Computed values

DFT (r2SCAN) gives Ga₅NP₂As₂ (R3m, #160) a computed Eg of 0.00 eV.

B3PW91 predicts that MgZn₇S₇Se (P3m1, #156) has a computed Eg of 3.28 eV.

hybrid DFT (HSE06) predicts that CsKZn₂Bi₂ (P3̄m1, #164) has a computed Eg of 0.00 eV.

DFT (r2SCAN) gives Co2V2O7 (C2/c) a computed Eg of 0.99 eV.

DD-RSH-CAM predicts that alpha-cristobalite silicon dioxide (strained +4.5% in shear between [001] and [110]) has a computed Eg of 10.73 eV. In the lab, unstrained SiO2 (phase not stated) shows a band gap of 9.0 eV (300 K).

hybrid DFT (HSE06) gives ScBiO₃ (C2/m, #12) a computed Eg of 3.37 eV.

DFT (r2SCAN) predicts that Ti3Ga (I4/mmm) (+3% biaxial strain in the (001) plane, other dimensions held) has a computed Eg of 0.00 eV.

DFT (r2SCAN) gives Ni₂GeS₄ (Fd3̄m, #227) (under biaxial strain of +1.5% in the (001) plane) a computed Eg of 0.00 eV.

DFT (r2SCAN) predicts that MoCu₂B₄ (Immm, #71) (uniaxial strain ∥ [010]: +2.25%) has a computed Eg of 0.00 eV.

hybrid DFT (HSE06) gives Mg2Zn3Te5 (Imm2) a computed Eg of 2.49 eV.

DFT (r2SCAN) predicts that In₃GaNSb₃ (Pm, #6) has a computed Eg of 0.00 eV.

r2SCAN+rVV10 predicts that C₁₆H₁₂Te₂ (P2₁/c, #14) has a computed Eg of 1.27 eV.

HSE06+D3(BJ) predicts that C₃F₆ (P1̄, #2) (at 2 gigapascals) has a computed Eg of 6.61 eV.

HSE06+D3(BJ) predicts that HfZr₂S₂Te₃Se (P1, #1) (ordered Cm structure with 31% unlike-atom pairs) (remark: doubtful) has a computed Eg of 0.26 eV.

hybrid DFT (HSE06) gives GeWSSe₃ (Pm, #6) (at the lattice parameters of SnWSSe₃) a computed Eg of 0.00 eV.

hybrid DFT (HSE06) gives Ni5Al3 (P3m1) a computed Eg of 0.00 eV.